At the ωB97M-V//ωB97X-D3(BJ) level, the gas-phase dissociative ionization e⁻ + n-C3F7OCH3 → C2F5 + CH3OCF2⁺ + 2 e⁻ (parent molecule: heptafluoropropyl methyl ether) shows a 0 K thermochemical threshold energy of 11.09 eV.

At the r2SCAN-D4//ωB97X-D3(BJ) level, e + SiH3I → H + SiH2I+ + 2e (dissociative ionization, gas phase) (remark: not checked against measurements) shows a 0 K thermochemical threshold energy of 11.39 eV.

According to r2SCAN-D4//ωB97X-D3(BJ), the gas-phase DEA channel InH(OH2) + e⁻ → InH⁻ + H2O (remark: not checked against measurements) has a 0 K thermochemical threshold energy of -0.15 eV.

At the CCSD(T)//ωB97X-D3(BJ) level, the gas-phase dissociative electron attachment e⁻ + SiMe(OMe) → Si(OMe)⁻ + CH3 (remark: not checked against measurements) shows a 0 K thermochemical threshold energy of 2.68 eV.

At the ωB97M-V//ωB97X-D3(BJ) level, the gas-phase dissociative ionization e⁻ + InMe3(thf) → InMe3 + THF⁺ + 2 e⁻ (thf: tetrahydrofuran) (remark: not checked against measurements) shows a 0 K thermochemical threshold energy of 9.83 eV.

According to PBE0-D3(BJ)//ωB97X-D3(BJ), the gas-phase ion-pair formation e⁻ + SiMe(NC4H8) → Si(NC4H8)⁺ + CH3⁻ + e⁻ (ligand: pyrrolidino) (remark: not checked against measurements) has a 0 K thermochemical threshold energy of 9.44 eV.

At the r2SCAN-D4//ωB97X-D3(BJ) level, the gas-phase EI fragmentation As2H4 + e⁻ → [AsH2]⁺ + AsH2 + 2e⁻ (parent molecule: diarsane) shows a 0 K thermochemical threshold energy of 11.66 eV.

According to CCSD(T)//ωB97X-D3(BJ), the gas-phase dissociative electron attachment e⁻ + RuMeCl3 → RuMeCl2 + Cl⁻ (remark: not checked against measurements; some of this molecule's thresholds have a large triples correction; a ground state's spin is unsure) has a 0 K thermochemical threshold energy of -1.04 eV.

According to ωB97M-V//ωB97X-D3(BJ), the SbBr2 + O⁺ + 2e⁻ channel in the electron ionization of gas-phase SbOBr2 (remark: not checked against measurements) has a 0 K thermochemical threshold energy of 16.68 eV.

At the PBE0-D3(BJ)//ωB97X-D3(BJ) level, the gas-phase dissociative ionization e⁻ + AlMe3 → AlMe2⁺ + CH3 + 2 e⁻ (remark: not checked against measurements) shows a 0 K thermochemical threshold energy of 9.58 eV.

According to B2GP-PLYP-D3(BJ)//ωB97X-D3(BJ), the gas-phase ion-pair formation e⁻ + GaF3(SMe2) → GaF2(SMe2)⁺ + F⁻ + e⁻ (remark: not checked against measurements) has a 0 K thermochemical threshold energy of 9.00 eV.

According to r2SCAN-D4//ωB97X-D3(BJ), the gas-phase ion-pair formation e⁻ + Al(iBu) → Al⁺ + iBu⁻ + e⁻ (remark: not checked against measurements) has a 0 K thermochemical threshold energy of 8.79 eV.

According to PBE0-D3(BJ)//ωB97X-D3(BJ), dissociative electron capture by gaseous MoHCl to give MoH + Cl⁻ (remark: not checked against measurements) has a 0 K thermochemical threshold energy of 0.33 eV.

According to PBE0-D3(BJ)//ωB97X-D3(BJ), the gas-phase dissociative ionization e⁻ + GaH3(NHMe2) → GaH3 + HNMe2⁺ + 2 e⁻ (remark: not checked against measurements) has a 0 K thermochemical threshold energy of 9.09 eV.

According to CCSD(T)//ωB97X-D3(BJ), the gas-phase dissociative ionization e⁻ + InMe3(OH2) → InMe2(OH2)⁺ + CH3 + 2 e⁻ (remark: not checked against measurements) has a 0 K thermochemical threshold energy of 7.98 eV.

According to r2SCAN-D4//ωB97X-D3(BJ), the gas-phase ion-pair formation e⁻ + GaMe2(CF3) → GaMe2⁺ + CF3⁻ + e⁻ (remark: not checked against measurements) has a 0 K thermochemical threshold energy of 7.55 eV.